| compound | space group | functional | minimum distance from Ag to any other atom [Å] |
|---|---|---|---|
| LiAgF2 | C2/m | DFT-PBEsol | 2.047 |